Computed values

PET-MAD-S 1.6 (machine-learned potential) predicts that As1 Ga7 P6 (R3m) has a compression modulus of 76 GPa.